Task: estimate the DFT-r2SCAN result for Hf3TaRu4 (P4/mmm).
Answer: cell volume per atom 16.5 A^3/atom

Q: What does DFT-r2SCAN give for tetragonal Mo₇Zr (P4/mmm)?
A: The bulk modulus B is 241 GPa.

Q: What does DFT-HSE06 give for BiZrO4 (P-1)?
A: The net spin moment is 0.00 Bohr magnetons per atom.

Q: What does DFT-r2SCAN give for tetragonal OsRa₃O₇ (P4/mbm)?
A: The cell volume per atom is 17.0 A^3/atom.